{"formula": "B2N4Sr3", "sg": "Pm-3m", "xc": "r²SCAN+rVV10", "volume per atom [A^3/atom]": 16.3}
{"formula": "Ag6Cd5Sr3", "sg": "Immm", "xc": "r2SCAN", "volume per atom [A^3/atom]": 24.1}
{"formula": "ordered Hg0.5Cd0.5Te", "sg": "P-4m2", "case": "temperature: 300", "xc": "HSE06", "lattice part of the thermal conductivity parallel to c at room temperature (Boltzmann transport theory, HSE06 hybrid DFT) [W/mK]": 1.47}
{"formula": "Sc5GeTe4", "sg": "I4/m", "xc": "r²SCAN+rVV10", "ρ [g/cm^3]": 5.50, "energy relative to competing phases [meV/atom]": 24, "atomisation energy per atom [eV per atom]": 4.81, "density of states at the Fermi level [per eV per atom]": 0.61}
{"formula": "AlSiCN", "sg": "Pmn21", "xc": "r2SCAN", "B_0 [GPa]": 218}
{"formula": "pyrochlore lutetium titanate", "sg": "Fd-3m", "xc": "an optimally tuned hybrid with spin-orbit coupling", "theoretical band gap E_g [eV]": 4.68}
{"formula": "L12 Rh3Ti", "xc": "r2SCAN", "average interband ε_2 from 800 to 2500 nm": 42.6, "average 700–1350 nm optical absorption per particle volume for a small spherical nanoparticle in water [μm² per μm³]": 2.9, "average 400–700 nm optical absorption per particle volume for a small spherical nanoparticle in water [μm² per μm³]": 6.4}
{"formula": "Cu2O4Y", "sg": "C2/c", "xc": "r²SCAN+U", "theoretical minimum direct band gap [eV]": 0.84, "theoretical electronic band gap E_g with SOC included [eV]": 0.77}
{"formula": "gadolinium gallium garnet (Gd3Ga5O12)", "sg": "Ia-3d", "xc": "HSE06", "theoretical minimum direct band gap [eV]": 5.17, "theoretical electronic band gap E_g with SOC included [eV]": 5.14, "observed": "band gap = 5.7 eV (garnet, 298 K)"}
{"formula": "INaNiO6", "sg": "P312", "xc": "r2SCAN", "volume per atom [A^3/atom]": 12.2}
{"formula": "Lu2Ru", "sg": "I4/mcm", "xc": "Meep, on r²SCAN", "dense L/S contrast of the mask [%]": 95.3, "mask's best-focus shift between two pitches [nm]": 9.0}
{"formula": "CNZr4", "sg": "Imma", "xc": "r2SCAN", "root-mean-square band velocity at E_F [10⁵ m/s]": 4.05, "plasma frequency along the a axis [eV]": 3.26, "Drude plasma frequency for E ∥ b [eV]": 3.18, "plasma frequency ω_p along c [eV]": 3.13}